First-principles data

CdSb2 in No. 33 was studied in PBE+D3(BJ), where its calculated bandgap equals 0.6 eV.

Within PBE, 1T-HfSe2 in P-3m1 is found to have a calculated bandgap of 0.2 eV. Experiment gives it a band gap of 1.13 eV (n-type).